Simulation summary

Within PBE, ordered Hf0.5Zr0.5 (R-3m) is found to have a near-Fermi-level density of states (DOS, window half-width ≈ 0.4 eV) of 1.371 states/eV per atom. Within LAK, InAlAsSb (P3m1) is found to have a near-Fermi-level density of states (DOS, window half-width ≈ 0.4 eV) of 0.025 states/eV per atom. Within LDA, Bi substituting for Sn (next to 4 Sn) in SnGe (P3m1) (1 in 12) is found to have a near-Fermi-level density of states (DOS, window half-width ≈ 0.4 eV) of 0.159 states/eV per atom. Cr3Fe3Ir2 (P-6m2) was studied in PBE, where its near-Fermi-level density of states (DOS, window half-width ≈ 0.4 eV) equals 1.015 states/eV per atom. Within r²SCAN, Mn substituting for Co in Co2NiSi6 (P-3m1) (25% Mn) is found to have a near-Fermi-level density of states (DOS, window half-width ≈ 0.4 eV) of 0.246 states/eV per atom, a spin polarization near EF of -8.81 % and a largest single-site spin moment (m_max) of 1.930 μ_B. Au2InGa2 (P63/mmc) was studied in r²SCAN, where its near-Fermi-level density of states (DOS, window half-width ≈ 0.4 eV) equals 0.324 states/eV per atom. Within PBEsol, a neutral Y-site vacancy (V_Y) in YSc4N5 (I4/mmm) (50-atom host supercell) is found to have a near-Fermi-level density of states (DOS, window half-width ≈ 0.4 eV) of 0.215 states/eV per atom. Ti substituting for Ta (site 2 of 2) in ZrTa4C5 (C2/m) (1 in 12) was studied in r2SCAN+SOC, where its near-Fermi-level density of states (DOS, window half-width ≈ 0.4 eV) equals 0.275 states/eV per atom. Within PBE+D3(BJ), P substituting for S (P_S) (next to 3 W) in WVS4 (P-6m2) (doped with 25% phosphorus) is found to have a near-Fermi-level density of states (DOS, window half-width ≈ 0.4 eV) of 0.628 states/eV per atom, a spin polarization near EF of -10.99 %, a total spin magnetic moment of the cell of 0.831 μ_B and a largest single-site spin moment (m_max) of 0.722 μ_B. Within r²SCAN, a neutral Si-on-Ti antisite in C54 TiSi2 (Fddd) (36-atom cell) is found to have a near-Fermi-level density of states (DOS, window half-width ≈ 0.4 eV) of 0.374 states/eV per atom. A neutral W vacancy (site 3 of 3) in NbW3S8 (Pmm2) (24-atom cell) was studied in GFN1-xTB (tight binding) (remark: doubtful: this method may have relaxed the cell to another structure than the given one), where its near-Fermi-level density of states (DOS, window half-width ≈ 0.4 eV) equals 0.526 states/eV per atom. Sb substituting for Se (Sb_Se) (site 3 of 4) in WMoSe2Te2 (Pm) (doped with 6.25% antimony) was studied in PBE+D3(BJ), where its near-Fermi-level density of states (DOS, window half-width ≈ 0.4 eV) equals 0.305 states/eV per atom. Within r²SCAN, Al substituting for Si (next to 4 Pd and 2 Pt) in PtPdSi2 (P4mm) (1 in 16) is found to have a near-Fermi-level density of states (DOS, window half-width ≈ 0.4 eV) of 0.172 states/eV per atom. A neutral Ge-site vacancy (V_Ge) (site 3 of 3) in SnSi3CGe3 (R3m) (32-atom host supercell) was studied in PBE, where its near-Fermi-level density of states (DOS, window half-width ≈ 0.4 eV) equals 0.100 states/eV per atom. Within r²SCAN, Hf3ZrC2N2 (I4/mmm) is found to have a near-Fermi-level density of states (DOS, window half-width ≈ 0.4 eV) of 0.219 states/eV per atom. Within r²SCAN, La3TeS2 (I4/mmm) is found to have a near-Fermi-level density of states (DOS, window half-width ≈ 0.4 eV) of 0.565 states/eV per atom, a Hill shear modulus of 34.85 GPa, an aggregate Young's modulus Y (VRH) of 89.92 GPa, a c11 of 115.0 GPa, a c12 of 76.60 GPa and a c13 of 20.57 GPa.